Simulation summary

* free-standing (101) slab of polar orthorhombic (Pca21) ZrO₂ with 8 cation layers, polar axis ∥ c, O→N substitution on the (+) face and H⁺ added on the (−) face, 1 each per cell (37 Å²): LDA on r2SCAN+rVV10 geometries (remark: not checked against measurements) surface energy (mean of both faces, relative to the crystal and free NH3 and H2O at 0 K) 2.0 J/m2, energy relative to the bulk monoclinic (P21/c) phase and free NH3 and H2O at 0 K 613.7 meV per cation, energy of the crystal that it was cut from relative to the bulk monoclinic (P21/c) phase 40.1 meV per cation, energy change from the bare film (per pair of charges put on the faces, taking up NH3 and giving off H2O, negative if favorable) -0.186 eV
* MoSi2 (I4/mmm), (102) surface, outer planes as cut: Mo/Si/Si/Mo at depths of 0.0/0.4/0.8/1.2 Å, axes: 3.2 × 3.2 × 7.9 Å: RPBE//rev-vdW-DF2 (remark: not checked against measurements) surface energy (at mid-range chemical potentials) 2.7 J/m2
* free-standing (100) slab of polar orthorhombic (Pca21) Hf₀.₅Zr₀.₅O₂ with 2 cation layers, polar axis [001], Hf planes alternating with Zr planes, O → 2 F substitution at a coverage of 2 per 26 Å² on each surface: r2SCAN+rVV10 (remark: not checked against measurements) surface energy (mean of both faces, relative to the crystal and free HF and H2O at 0 K) -1.1 J/m2, energy relative to the bulk monoclinic (P21/c) phase and free HF and H2O at 0 K -841.3 meV per cation, energy of the crystal that it was cut from relative to the bulk monoclinic (P21/c) phase 38.7 meV per cation, vacuum level at the polarization's positive face minus that at its negative face 0.07 eV
* unsupported (111) nanosheet comprising 5 cationic layers of c-HfO₂ (Fm-3m), at +3% biaxial strain, bare, held to its symmetry: r2SCAN on r2SCAN+rVV10 geometries (remark: not checked against measurements; keeps its phase only while its symmetry is held) surface energy (mean of both faces, relative to the equally strained crystal) 1.4 J/m2, energy relative to the bulk monoclinic (P21/c) phase without strain 680.1 meV per cation, magnitude of the difference between its faces' vacuum levels 0.00 eV
* trimolybdenum silicide(210) slab (Pm-3n, No. 223), outer planes as cut: Si/Mo/Mo4Si/Mo at depths of 0.0/0.5/1.1/1.6 Å: RPBE//rev-vdW-DF2 (remark: not checked against measurements) surface energy (at mid-range chemical potentials) 2.3 J/m2
* WAl₅(10-11) slab (P6₃22, No. 182), outer planes as cut: Al/Al/Al/Al at depths of 0.0/0.3/0.6/0.9 Å, number 1 by rising energy of 2 such terminations, which differ deeper down: optB88-vdW//rev-vdW-DF2 (remark: not checked against measurements) surface energy (at mid-range chemical potentials) 1.4 J/m2
* tungsten disilicide(110) slab, C11b structure, unreconstructed: r2SCAN+rVV10 on rescaled PBEsol geometries (remark: not checked against measurements) surface energy 2.7 J/m2
* (100) slab in vacuum with 5 cation layers cleaved from bulk rock-salt GaN (space group Fm-3m), before adsorption: r2SCAN on r2SCAN+rVV10 geometries (remark: not checked against measurements) surface energy (mean of both faces) 1.1 J/m2, energy relative to the bulk wurtzite (P63mc) phase 1171.9 meV per cation, energy of the crystal that it was cut from relative to the bulk wurtzite (P63mc) phase 929.5 meV per cation, magnitude of the difference between its faces' vacuum levels 0.01 eV
* titanium nitride(335) slab (Fm-3m, No. 225), unreconstructed, vicinal to N-terminated (111), most stable step-edge termination (PBEsol, mid-range chemical potentials), lowest-coordinated atom 3-fold N, deficit of 0.33 N atoms per period relative to bulk plus terraces: RPBE on rescaled PBEsol geometries (remark: not checked against measurements; a single point with large forces left, so relaxing it would change the energy) surface energy (chemical potentials midway between the pure elements' limits) 2.4 J/m2
* TaSi2 (P6422), (10-10) surface, outer planes as cut: Si2/Ta/Si2/Si at depths of 0.0/0.7/1.3/2.0 Å: optB88-vdW//rev-vdW-DF2 (remark: not checked against measurements) surface energy (at mid-range chemical potentials) 2.2 J/m2
* isolated AlN(10-10) slab of 6 cation planes built from the P6_3mc wurtzite phase, 2 adsorbed HCl per face in a 2×1 cell (31 Å²): LDA on r2SCAN+rVV10 geometries (remark: not checked against measurements) surface energy (mean of both faces, relative to the crystal and free HCl at 0 K) -1.0 J/m2, energy relative to the bulk wurtzite (P63mc) phase and free HCl at 0 K -153.6 meV per cation, energy change from the bare film (per HCl taken up, negative if favorable) -3.292 eV
* free-standing fluorite-type CeO₂ (Fm-3m) nanosheet with (100) faces and 8 cation layers, before adsorption: r2SCAN+rVV10 (remark: not checked against measurements) surface energy (mean of both faces) 1.9 J/m2, energy relative to the bulk cubic (fluorite, Fm-3m) phase 442.8 meV per cation, magnitude of the difference between its faces' vacuum levels 0.00 eV
* unsupported 3-cation-layer slab model of the rutile (P42/mnm) TiO₂ (100) surface, before adsorption: HSE06 on r2SCAN+rVV10 geometries (remark: not checked against measurements) surface energy (mean of both faces) 0.9 J/m2, magnitude of the difference between its faces' vacuum levels 0.00 eV
* iridium(221) slab (Fm-3m, No. 225), miscut from (111), without reconstruction: LDA on rescaled PBEsol geometries (remark: not checked against measurements) surface energy 3.2 J/m2
* (110) slab in vacuum with 5 cation layers cleaved from bulk rock-salt MgO (space group Fm-3m), before adsorption: PBEsol on r2SCAN+rVV10 geometries (remark: not checked against measurements) surface energy (mean of both faces) 2.4 J/m2, energy relative to the bulk rock salt (Fm-3m) phase 737.6 meV per cation, magnitude of the difference between its faces' vacuum levels 0.00 eV
* ruthenium aluminide (Pm-3m, No. 221), (4 4 -1) surface plane, vicinal of (110), no reconstruction, 2nd-lowest-energy step termination at mid-range μ in PBEsol, lowest CN = 7 (Ru), Al step excess of −0.5 atoms per period over bulk and terrace contributions: LDA on rescaled PBEsol geometries (remark: not checked against measurements) surface energy (chemical potentials midway between the pure elements' limits) 3.1 J/m2
* titanium disilicide(113) slab (Fddd, No. 70), outer planes as cut: Si/Ti/Ti/Si at depths of 0.0/0.2/0.8/1.0 Å, axes: 4.8 × 8.3 × 8.5 Å: rev-vdW-DF2 (remark: not checked against measurements; the surface reconstructs far from this termination) surface energy (at mid-range chemical potentials) 2.5 J/m2, surface energy (Si-poor limit) 2.5 J/m2, surface energy (Si-rich limit) 2.5 J/m2
* nickel monosilicide(101) slab (Pnma, No. 62), outer planes as cut: Si/Si/Ni2/Ni at depths of 0.0/0.6/0.8/2.2 Å, axes: 5.2 × 3.4 × 5.6 Å: optB88-vdW//rev-vdW-DF2 (remark: not checked against measurements) surface energy 1.8 J/m2
* unsupported 4-cation-layer slab model of the rutile (P42/mnm) SnO₂ (110) surface, 1 adsorbed NH₃ per face in a 2×1 cell (43 Å²): PBEsol on r2SCAN+rVV10 geometries (remark: not checked against measurements) surface energy (mean of both faces, relative to the crystal and free NH3 at 0 K) 0.5 J/m2, energy relative to the bulk rutile (P42/mnm) phase and free NH3 at 0 K 175.7 meV per cation, energy change from the bare film (per NH3 taken up, negative if favorable) -1.643 eV
* tantalum trialuminide(103) slab (I4/mmm, No. 139), outer planes as cut: Ta/Al/Al/Al at depths of 0.0/0.6/1.1/1.7 Å, axes: 3.8 × 3.8 × 8.6 Å: optB88-vdW//rev-vdW-DF2 (remark: not checked against measurements) surface energy (at mid-range chemical potentials) 2.9 J/m2
* copper dialuminide(110) slab (I4/mcm, No. 140), outer planes as cut: Al2/Al/Cu2/Al at depths of 0.0/1.4/2.1/2.9 Å, axes: 6.0 × 6.0 × 4.9 Å: optB88-vdW//rev-vdW-DF2 (remark: not checked against measurements) surface energy (at mid-range chemical potentials) 1.1 J/m2
* Ni2Si (Pnma), (111) surface, outer planes as cut: Ni/Si/Si/Ni2 at depths of 0.0/0.6/0.8/1.0 Å, axes: 5.0 × 3.7 × 7.0 Å: r2SCAN+rVV10//rev-vdW-DF2 (remark: not checked against measurements) surface energy (at mid-range chemical potentials) 2.4 J/m2
* rhodium(223) slab (Fm-3m, No. 225), miscut from (111), without reconstruction: RPBE on rescaled PBEsol geometries (remark: not checked against measurements) surface energy 2.0 J/m2
* unsupported 6-cation-layer slab model of the rutile (P42/mnm) GeO₂ (101) surface, 5 adsorbed H₂O per face in a 2×1 cell (46 Å²): LDA on r2SCAN+rVV10 geometries (remark: the same calculation in r2SCAN+rVV10 missed its lab check) surface energy (mean of both faces, relative to the crystal and free H2O at 0 K) -1.3 J/m2, energy change from the bare film (per H2O taken up, negative if favorable) -1.884 eV
* nickel disilicide(112) slab, structure: fluorite (C1), reconstruction: none, vicinal to: (111), terrace termination: full Si-Ni-Si layer, edge termination: second lowest in PBEsol energy at mid-range μ, least coordinated atom: Si (CN 5), Si surplus over bulk and terraces: 1 per period: r2SCAN+rVV10 on rescaled PBEsol geometries (remark: not checked against measurements) surface energy (chemical potentials midway between the pure elements' limits) 1.8 J/m2
* zirconium disilicide(111) slab (Cmcm, No. 63), outer planes as cut: Zr/Zr/Si/Si2 at depths of 0.0/0.7/0.9/1.7 Å, axes: 3.7 × 14.8 × 3.7 Å: r2SCAN+rVV10//rev-vdW-DF2 (remark: not checked against measurements) surface energy (at mid-range chemical potentials) 2.6 J/m2
* CuAl(100) slab (C2/m, No. 12), outer planes as cut: Al/Al/Cu/AlCu at depths of 0.0/0.3/0.5/1.5 Å, axes: 12.1 × 4.1 × 6.9 Å: rev-vdW-DF2 (remark: not checked against measurements) surface energy (at mid-range chemical potentials) 1.6 J/m2, surface energy (Al-poor limit) 1.6 J/m2, surface energy (Al-rich limit) 1.5 J/m2
* a free-standing (110) film of 5 cation layers cut from rock salt (Fm-3m) ZnO, bare: one-shot HSE06 on r2SCAN+rVV10 orbitals and geometries (remark: not checked against measurements; unsure, as the film's gap is nearly or fully closed in r2SCAN+rVV10) surface energy (mean of both faces) 1.7 J/m2, energy relative to the bulk wurtzite (P63mc) phase 795.4 meV per cation